| formula | system | functional | result |
|---|---|---|---|
| AlAs | Sn atom occupying an Al lattice site (Sn_Al), defect charge of +1 | DFT-PBEsol | d(Sn–As) for the 4 closest As atoms 2.60 Å; Sn–As stretching force constant for the 4 nearest As neighbors 6.4 eV/Å² |
| InAs | Sn atom occupying an In lattice site (Sn_In), defect charge of +1 | DFT-PBEsol | d(Sn–As) for the 4 closest As atoms 2.64 Å |